{"formula": "gaseous TaO2(OH)", "case": "name: hydroxodioxotantalum", "xc": "ωB97M-V//ωB97X-D3(BJ)", "remark": "not checked against measurements", "IE_v [eV]": 10.37, "IP_ad [eV]": 9.94, "EA (vertical) [eV]": 2.23, "adiabatic electron affinity [eV]": 2.35, "anion vertical electron detachment energy (VEDE) [eV]": 2.55}
{"formula": "gaseous BCl(NMe2)", "case": "name: chloro(dimethylamido)boron", "xc": "PBE0-D3(BJ)//ωB97X-D3(BJ)", "remark": "not checked against measurements", "IE_v [eV]": 7.95, "IP_ad [eV]": 6.50, "EA (vertical) [eV]": -0.03, "adiabatic electron affinity [eV]": 0.39, "anion vertical electron detachment energy (VEDE) [eV]": 0.97}
{"formula": "gaseous In(NH2)3", "case": "name: triamidoindium", "xc": "r²SCAN-D4//ωB97X-D3(BJ)", "remark": "not checked against measurements", "IE_v [eV]": 8.34, "IP_ad [eV]": 8.16, "adiabatic electron affinity [eV]": 0.66, "anion vertical electron detachment energy (VEDE) [eV]": 1.28}
{"formula": "gaseous Al(SiCl3)Cl2", "case": "name: dichloro(trichlorosilyl)aluminium", "xc": "ωB97M-V//ωB97X-D3(BJ)", "remark": "not checked against measurements", "IE_v [eV]": 10.45, "ionization energy (adiabatic, cation rearranged) [eV]": 9.15, "EA (vertical) [eV]": 0.72, "adiabatic electron affinity [eV]": 1.76, "anion vertical electron detachment energy (VEDE) [eV]": 2.79}